Calculated properties

HSE06 hybrid DFT predicts that HfMg₂GeO₆ (R3) (+3.6% [0001] uniaxial strain) has a unit cell dimension a of 5.093 angstrom, a unit-cell parameter c of 14.32 angstrom, a density of 6.130 g/cc, a mean distance to the closest neighbouring atom of 1.959 angstrom, a minimum first-shell distance around O of 1.865 angstrom and a maximum first-shell bond length around oxygen of 2.235 angstrom.

vdW-DF3-opt1 predicts that Ti₂WTa₃C₆ (P3̄m1) (-1% [112̄0] uniaxial strain) has a mean density of states in a window of roughly ±0.4 eV centred on EF of 0.329 states/eV per atom, a strain energy of 1.666 meV/atom and a σ_uniaxial (tensile > 0) of -5.074 GPa.

PBEsol+DMFT gives CoLuF₅ (C2/c) a largest persistent d-electron local moment in the paramagnet of 2.924 μ_B and a largest instantaneous d-electron local moment of 2.937 μ_B.

vdW-DF-C09 gives Pb2O3 (R-3) (remark: doubtful: it relaxed to a cell whose proportions differ from the given one's by over 8%) a calculated direct band gap of 0.783 eV.